{"compound": "BeCu2BrCl3", "space_group": "Cm", "method": "PET-OMat-S (machine-learned potential)", "remark": "without LO-TO splitting", "top optical phonon [cm-1]": 522}
{"compound": "Fe4SbAs", "space_group": "Imma", "method": "DFT-r2SCAN", "volume [Å³/atom]": 15.3}
{"compound": "monoclinic V3Ru2Ir", "space_group": "C2/m", "method": "DFT-r2SCAN", "lowest optical phonon at the zone centre (negative if imaginary) [cm⁻¹]": -50.57}
{"compound": "AgTaCl6", "space_group": "R-3", "system": "+1.5% biaxial strain in the (0001) plane, other dimensions held", "method": "PET-OMAD-S+D3(BJ) (machine-learned potential)", "energy relative to the unstrained cell [meV/atom]": 1.841, "mean in-plane stress, positive in tension [GPa]": 0.806}